Simulation summary

| formula | space group | method | result |
|---|---|---|---|
| trigonal Rb₂Sc₄O₇ | P3̄1m | r2SCAN | Rb 4p orbital occupancy per atom 6.0; normalized first moment of the occupied Rb 4p projected density of states about the VBM -9.78 eV; Sc 3d orbital occupancy per atom 1.2; normalized first moment of the occupied Sc 3d projected density of states about the VBM -1.92 eV; O 2p orbital occupancy per atom 5.0; normalized first moment of the occupied O 2p projected density of states about the VBM -1.45 eV |
| V12Al3Sn | Pmmm | r2SCAN | V 3d orbital occupancy per atom 4.0; DOS-weighted average of E − E_F over occupied V 3d states -1.43 eV; Al 3p orbital occupancy per atom 2.6; DOS-weighted average of E − E_F over occupied Al 3p states -2.60 eV; Sn 5s orbital occupancy per atom 1.3; DOS-weighted average of E − E_F over occupied Sn 5s states -8.65 eV |
| orthorhombic YSc₂Ni₄Ge₄ | Immm | r2SCAN | Y 4d orbital occupancy per atom 2.3; DOS-weighted average of E − E_F over occupied Y 4d states -2.80 eV; Sc 3d orbital occupancy per atom 1.9; DOS-weighted average of E − E_F over occupied Sc 3d states -2.26 eV; Ni 3d orbital occupancy per atom 8.9; DOS-weighted average of E − E_F over occupied Ni 3d states -2.04 eV |
| monoclinic Bi₂Mo₃O₁₀(TeO₃)₂ | C2/c | r2SCAN | Bi 6s orbital occupancy per atom 1.8; normalized first moment of the occupied Bi 6s projected density of states about the VBM -7.63 eV; Bi 6p orbital occupancy per atom 1.2; normalized first moment of the occupied Bi 6p projected density of states about the VBM -3.72 eV; Mo 4d orbital occupancy per atom 3.4; normalized first moment of the occupied Mo 4d projected density of states about the VBM -4.32 eV |
| rhombohedral CsPb₂PuO₆ | R3 | r2SCAN+U | Cs 5p orbital occupancy per atom 5.9; normalized first moment of the occupied Cs 5p projected density of states about the VBM -7.17 eV; Pb 6s orbital occupancy per atom 1.7; normalized first moment of the occupied Pb 6s projected density of states about the VBM -5.61 eV; Pb 6p orbital occupancy per atom 0.9; normalized first moment of the occupied Pb 6p projected density of states about the VBM -2.78 eV |
| Pd3AuSn2 | Pmc21 | r2SCAN | Pd 4d orbital occupancy per atom 9.4; DOS-weighted average of E − E_F over occupied Pd 4d states -3.24 eV; Au 5d orbital occupancy per atom 9.7; DOS-weighted average of E − E_F over occupied Au 5d states -5.09 eV; Sn 5s orbital occupancy per atom 1.4; DOS-weighted average of E − E_F over occupied Sn 5s states -8.24 eV |
| tetragonal CrZrSbO₆ | P4₂nm | r2SCAN+U | Cr 3d orbital occupancy per atom 4.0; normalized first moment of the occupied Cr 3d projected density of states about the VBM -2.01 eV; Zr 4d orbital occupancy per atom 1.7; normalized first moment of the occupied Zr 4d projected density of states about the VBM -3.89 eV; Sb 5s orbital occupancy per atom 0.7; normalized first moment of the occupied Sb 5s projected density of states about the VBM -8.55 eV |
| hexagonal TiSb | P6₃/mmc | r2SCAN | Ti 3d orbital occupancy per atom 3.0; DOS-weighted average of E − E_F over occupied Ti 3d states -1.94 eV; Sb 5s orbital occupancy per atom 1.6; DOS-weighted average of E − E_F over occupied Sb 5s states -9.92 eV; Sb 5p orbital occupancy per atom 3.8; DOS-weighted average of E − E_F over occupied Sb 5p states -3.23 eV |
| hexagonal GdZnGa | P6₃/mmc | r2SCAN | Gd 5d orbital occupancy per atom 2.4; DOS-weighted average of E − E_F over occupied Gd 5d states -2.23 eV; Gd 4f orbital occupancy per atom 7.0; DOS-weighted average of E − E_F over occupied Gd 4f states -5.33 eV; Zn 3d orbital occupancy per atom 9.9; DOS-weighted average of E − E_F over occupied Zn 3d states -7.42 eV |
| NbNi4Zn3 | R-3m | r2SCAN | Nb 4d orbital occupancy per atom 4.6; DOS-weighted average of E − E_F over occupied Nb 4d states -3.18 eV; Ni 3d orbital occupancy per atom 9.0; DOS-weighted average of E − E_F over occupied Ni 3d states -2.08 eV; Zn 3d orbital occupancy per atom 10; DOS-weighted average of E − E_F over occupied Zn 3d states -7.41 eV |
| monoclinic La₈CoRuPt₂ | P2/m | r2SCAN | Ru 4d orbital occupancy per atom 7.4; DOS-weighted average of E − E_F over occupied Ru 4d states -2.13 eV; Pt 5d orbital occupancy per atom 8.8; DOS-weighted average of E − E_F over occupied Pt 5d states -3.91 eV |
| monoclinic Ge₂SiAs₃ | C2/m | r2SCAN+rVV10 | As 4p orbital occupancy per atom 3.4; normalized first moment of the occupied As 4p projected density of states about the VBM -3.32 eV |
| tetragonal Zr₃Cu₂Al | P4/mmm | r2SCAN | Zr 4d orbital occupancy per atom 3.2; DOS-weighted average of E − E_F over occupied Zr 4d states -1.91 eV; Cu 3d orbital occupancy per atom 9.6; DOS-weighted average of E − E_F over occupied Cu 3d states -3.37 eV; Al 3p orbital occupancy per atom 2.3; DOS-weighted average of E − E_F over occupied Al 3p states -2.57 eV |
| trigonal TlSb₃F₁₈ | P3̄ | r2SCAN+rVV10 | Tl 6s orbital occupancy per atom 0.6; normalized first moment of the occupied Tl 6s projected density of states about the VBM -5.33 eV; Tl 6p orbital occupancy per atom 0.5; normalized first moment of the occupied Tl 6p projected density of states about the VBM -3.32 eV; Sb 5s orbital occupancy per atom 0.6; normalized first moment of the occupied Sb 5s projected density of states about the VBM -6.77 eV |
| SnSb4O12 | I4/mmm | r2SCAN | Sn 5s orbital occupancy per atom 0.7; normalized first moment of the occupied Sn 5s projected density of states about the VBM -6.99 eV; Sn 5p orbital occupancy per atom 0.9; normalized first moment of the occupied Sn 5p projected density of states about the VBM -4.23 eV; Sb 5s orbital occupancy per atom 0.7; normalized first moment of the occupied Sb 5s projected density of states about the VBM -8.44 eV |
| tetragonal MgTaPt₆ | P4/mmm | r2SCAN | Ta 5d orbital occupancy per atom 3.8; DOS-weighted average of E − E_F over occupied Ta 5d states -4.10 eV; Pt 5d orbital occupancy per atom 9.0; DOS-weighted average of E − E_F over occupied Pt 5d states -3.66 eV |